Computed values

Co2GeSi in P21; GGA-PBE; average distance from the Co site to its first coordination shell: 2.585 Å
monoclinic tricobalt tetraselenide; GGA-PBEsol; average distance from the Co site to its first coordination shell: 2.433 Å
Na2Co3P2Cl2 in C2/c; GGA-PBEsol; average distance from the Co site to its first coordination shell: 2.348 Å